Simulation summary

bare Ru(0001), HfI4 adsorbed on a full inhibitor layer of (dimethylamino)trimethylsilane (bound by SiMe3(NMe2) → SiC5H14N* + ½ H2; 1.9 per nm²), less one molecule per cell,, 1.57 nm² cell, gas at 10 Pa
functional: transition-state theory on r2SCAN+rVV10
remark: not checked against measurements; with estimated vibrations
log10 θ_mol,eq (fractional, non-reactive) at 250 °C: 0.0

β-N4Si3, Pt_{Si} defect, M_tot = 1 μ_B at q = +1, M_tot = 0 μ_B at q = 0
functional: r²SCAN
remark: such barriers missed their lab check, and real ones can be far lower
classical hole capture barrier at charge 0 from the configuration coordinate diagram: 0.00 eV
hole capture barrier from Marcus theory (initial charge state 0): 0.00 eV

adlayer of WCp on W(110), in-plane cell area 1.78 nm²
functional: r2SCAN+rVV10//rev-vdW-DF2
remark: not checked against measurements
ΔE_f per adsorbate at 5.1 nm^-2 vs. W(s), CH4(g), H2(g), mean: 5.92 eV

gas-phase reaction Ru(EtCp)Me(CO)2 + NH3 → RuMe(NH2)(CO)2 + EtCpH
functional: PBE0-D3(BJ)
remark: not checked against measurements
ΔrH(298 K): 206.5 kJ/mol
reaction entropy change at 298 K, 1 bar: 51 J/(mol K)

Rh (Fm-3m), (111) cleavage with Si replacing Rh atoms at the fracture plane, 4.0 Si atoms/nm² (1 per 4 primitive surface cells), charge-neutral supercell, cleaved between atomic layers 2.19 Å apart
functional: r²SCAN
unrelaxed separation energy at an opening displacement of 0.25 Å: 0.430 J m⁻²
unrelaxed separation energy at an opening displacement of 0.45 Å: 1.063 J m⁻²
unrelaxed separation energy at an opening displacement of 0.65 Å: 1.713 J m⁻²
unrelaxed separation energy at an opening displacement of 0.9 Å: 2.416 J m⁻²
unrelaxed separation energy at an opening displacement of 1.4 Å: 3.380 J m⁻²
unrelaxed separation energy at an opening displacement of 2.2 Å: 4.059 J m⁻²

InGaZnO4 (amorphous), O atom (bonded to 3 In and 1 Zn at 1.94 to 2.34 Å), undefected host, quenched structure no. 7
functional: HSE06 on r2SCAN geometries
remark: such values missed their lab check; a learned potential made the glass; the sign means little, as η is near 1
¹⁷O quadrupolar coupling constant C_Q: -2.63 MHz

zinc blende ZnO with Li on 4.17% of the cation sites and Ga on 4.17% of the cation sites, stress-free, one quasi-random Zn44Li2Ga2O48 cell
functional: LDA
remark: the same calculation in HSE06 missed its lab check
theoretical electronic band gap (counting any defect levels): 0.69 eV

adsorbed Au monomer on Si(100)-(2×1) with one Cl at each end of every surface dimer
functional: r2SCAN+rVV10
remark: this method missed its lab check on metal adatoms; it lies within the top layers, so is no ordinary adatom
atomic adsorption energy with respect to the isolated atom (negative means binding): -1.965 eV